Task: estimate the r2SCAN meta-GGA result for the 99Ru Mössbauer effect in RuPt6Zn [P4/mmm].
Answer: isomer shift at Ru nuclei with respect to a metallic Ru absorber -0.44 mm/s, ruthenium nuclear quadrupole coupling e²Qq 0.09 mm/s, ruthenium electric field gradient (V_zz) 1.11 ×10²¹ V/m² and Ru quadrupolar asymmetry parameter η_Q 0.00

Task: estimate the r2SCAN meta-GGA result for Zr2MnOs3 [R-3m].
Answer: Im ε_inter at ħω = 3 eV 19 and Im ε_inter at ħω = 5 eV 12